With transition-state theory on r2SCAN+rVV10, we obtain for (cyclopentadienyl)trimethoxohafnium adsorbed on a full inhibitor layer of (dimethylamino)trimethylsilane (bound by SiMe3(NMe2) + H* → SiC3H9* + C2H7N; 2.5 per nm²) on OH-terminated amorphous HfO2 (6.7 OH nm⁻²) (in-plane cell area 1.19 nm²) (remark: not checked against measurements; one patch of a glass that a learned potential made; with estimated vibrations) an activation energy of non-dissociative desorption at 250 °C (Arrhenius) of 0.79 eV, a base-10 logarithm of the Arrhenius A factor for non-dissociative desorption in s⁻¹ at 250 °C of 18.3, a log10 of the rate coefficient for molecular desorption in s⁻¹ at 150 °C of 8.9, a log10 of the rate coefficient for molecular desorption in s⁻¹ at 250 °C of 10.8 and a log10 of the rate coefficient for molecular desorption in s⁻¹ at 350 °C of 12.0.